First-principles data

C2TiV [R-3m] / DFT (PBEsol) / mean atomic volume: 9.3 Å³ per atom
Ag [Fm-3m], +3.6% uniaxial strain along [110] / DFT (PBEsol) (remark: doubtful: the differences between the cells may be largely numerical noise or rounding) / mean density of states in a window of roughly ±0.2 eV centred on E_F: 0.281 states/eV per atom / average Fermi velocity: 13.80 10⁵ m/s
Sb2RuFeO6 [C2/m] / r2SCAN meta-GGA / net magnetic moment μ: 0.60 Bohr magnetons per atom
NiPd [P-3m1], -0.75% uniaxial strain along [1-100] / DFT (PBE) / calculated band gap E_g: 0.00 eV